DFT results

Calculations on tetragonal TiRu4Zn2Ge (space group P4/mmm, tetragonal) with optB88-vdW yield an electronic DOS in a window of about ±0.2 eV centered on the Fermi energy of 0.946 states/eV per atom.

With OFR2, we obtain for tetragonal CuHf2Bi3 (space group P-4m2, tetragonal) an electronic DOS in a window of about ±0.2 eV centered on the Fermi energy of 0.588 states/eV per atom.

With WC, we obtain for Al2GaB6 (space group R-3m) an electronic DOS in a window of about ±0.2 eV centered on the Fermi energy of 0.129 states/eV per atom.

With r²SCAN+SOC, we obtain for tetragonal Ni2AuCd (space group P4/mmm, tetragonal) (uniaxially strained by +1% along [100]) an electronic DOS in a window of about ±0.2 eV centered on the Fermi energy of 0.866 states/eV per atom, a mean magnitude of the group velocity on the Fermi surface of 2.993 10⁵ m/s, a strain energy per atom of 0.141 meV/atom and a uniaxial stress σ (positive in tension) of 0.626 GPa.

Calculations on Cr4Ru (space group I4/m) with DFT-PBEsol yield an electronic DOS in a window of about ±0.2 eV centered on the Fermi energy of 1.145 states/eV per atom.

With DFT-HSE06, we obtain for PtCoO2 (space group R-3m) (+3% shear strain between [1-100] and [11-20]) an electronic DOS in a window of about ±0.2 eV centered on the Fermi energy of 0.063 states/eV per atom, a strain energy per atom of 1.424 meV/atom and a shearing stress (τ) of 2.222 GPa.

Calculations on ZrTiNbN3 (space group Imm2) with DFT-PBEsol yield an electronic DOS in a window of about ±0.2 eV centered on the Fermi energy of 0.391 states/eV per atom, a VRH shear modulus G of 161.6 GPa, a Hill Young's modulus E_H of 409.5 GPa, a free-carrier plasma energy averaged over all directions of 7.342 eV, a product of resistivity and electron mean free path, averaged over directions of 7.021 10⁻¹⁶ Ω m² and a polycrystalline Poisson's ratio ν (Hill average) of 0.267.

With vdW-DF2, we obtain for trigonal Mo3S2Se4 (space group P-3m1, trigonal) an electronic DOS in a window of about ±0.2 eV centered on the Fermi energy of 0.645 states/eV per atom.

Calculations on hexagonal PdIn (space group P63/mmc, hexagonal) with DFT-r2SCAN yield an electronic DOS in a window of about ±0.2 eV centered on the Fermi energy of 0.351 states/eV per atom.

With DFT-HSE06, we obtain for orthorhombic Ta3Ru (space group Immm, orthorhombic) an electronic DOS in a window of about ±0.2 eV centered on the Fermi energy of 0.376 states/eV per atom and a mean magnitude of the group velocity on the Fermi surface of 6.266 10⁵ m/s.

Calculations on tetragonal Hf2NbRu2Cu (space group P4mm, tetragonal) with DFT-HSE06 yield an electronic DOS in a window of about ±0.2 eV centered on the Fermi energy of 0.176 states/eV per atom.

Calculations on trigonal YZn2Ge2 (space group P-3m1, trigonal) with PBEsol+SOC yield an electronic DOS in a window of about ±0.2 eV centered on the Fermi energy of 0.396 states/eV per atom.